Calculated properties

Q: What does PBE+D3 give for In2AlGaO6 (R3) (remark: doubtful: it includes the strain energy of another functional's geometry)?
A: The energy of mixing ΔE<sub>mix</sub> (reference states: InAlO<sub>3</sub> and InGaO<sub>3</sub>, both in space group R32) is -1.798 meV per atom.